First-principles data

crystal & symmetry & system & theory & remark & result \\
\hline
ThPa$_3$V$_5$Si$_3$O$_{28}$ & P1, No. 1 & - & r²SCAN & - & K$_0$ 78 GPa \\
TlDy$_{15}$O$_{23}$(O$_2$) & P1, No. 1 & - & r²SCAN & - & V/N 15 Å^3/atom \\
MgAl2SiN4 & Pc & - & HSE & - & calculated direct band gap 5.47 eV \\
Ca$_3$CdSe$_4$ & Pm$\bar{3}$m, No. 221 & - & r²SCAN+rVV10 & - & K$_0$ 57 GPa \\
Ti10Mo6N15 & P4/mmm & - & r²SCAN & - & K$_0$ 310 GPa \\
La$_2$Mg$_2$Zn$_2$HfWO$_{12}$ & P2/c, No. 13 & (100)-oriented surface & r²SCAN & - & γ$_{surf}$ 1.3 J/m² \\
Fe12Sb2O21 & P2/c & - & r²SCAN+U & - & largest local moment 3.89 μ_B; volume magnetization μ$_{0M}$ 0.00 T; energy of the lowest non-ferromagnetic order relative to the ferromagnetic state -238 meV per magnetic atom \\
BaPdSi & P2$_1$3, No. 198 & - & GGA-PBEsol & - & V/N 24 Å^3/atom \\
Ba$_2$InAsTe$_2$ & Pnma, No. 62 & - & HSE & - & calculated direct band gap 1.17 eV; calculated E$_g$ (with SOC) 1.07 eV \\
Sm$_2$MgHfO$_6$ & P2$_1$/c, No. 14 & - & HSE & 4f levels left out & calculated E$_g$ 6.2 eV \\
Cs6Mg5RuBr18 & P-31m & - & HSE & - & calculated E$_g$ 3.4 eV \\
ilmenite-type CuVO$_3$ & R$\bar{3}$, No. 148 & - & HSE06 with spin-orbit coupling & - & calculated E$_g$ 1.4 eV \\
Sb$_2$TeSe$_2$ & Pnma, No. 62 & (301)-oriented surface & r²SCAN+rVV10 & - & γ$_{surf}$ 0.3 J/m² \\
CuMgZnTe$_3$ & P$\bar{1}$, No. 2 & (014)-oriented surface & r²SCAN+rVV10 & - & electron work function 5.0 eV \\
RbCuSiTe2Se & C2221 & - & r²SCAN+rVV10 & - & modulus of rigidity (G) 10 GPa; Young modulus 25 GPa \\
CO2 & P42/mnm & - & r²SCAN+rVV10 & - & E$_{ST}$ (hole) 0.04 eV; depth of the hole polaron level 0.57 eV \\